First-principles data

Task: estimate the r2SCAN+rVV10 result for a ferroelectric Pca2_1 HfO2(001) film sandwiched between Zr(0001) electrodes under short-circuit conditions (8 cation planes thick, hcp Zr strained to fit the film, abrupt single-domain model, polarization counted from cubic fluorite, at the interface that the polarization points away from) (remark: not checked against measurements; the electrode is strained by up to 7.1%; an electrode reconstructed).
Answer: number of contacts per unit area between film O and electrode Zr atoms 25.5 per nm², closest O(film)···Zr(electrode) contact 2.16 Å, mean contact distance d(O_film–Zr_electrode) 2.31 Å, number of contacts per unit area between film Hf and electrode Zr atoms 34.4 per nm², closest Hf(film)···Zr(electrode) contact 2.94 Å and mean contact distance d(Hf_film–Zr_electrode) 3.55 Å

Task: estimate the r2SCAN+rVV10 result for a shorted capacitor of wurtzite Zn0.67Mg0.33O (0001) between Zr-ended ZrN(111) electrodes (8 cation planes thick, ordered alloy with zigzag chains of the rarer cation, rock-salt ZrN strained to fit the film, single domain, at the interface that the polarization points away from) (remark: not checked against measurements; an interface reacted).
Answer: number of contacts per unit area between film O and electrode Zr atoms 33.0 per nm², closest O(film)···Zr(electrode) contact 2.13 Å, mean contact distance d(O_film–Zr_electrode) 2.17 Å, number of contacts per unit area between film Mg and electrode Zr atoms 7.3 per nm², closest Mg(film)···Zr(electrode) contact 3.61 Å and mean contact distance d(Mg_film–Zr_electrode) 3.61 Å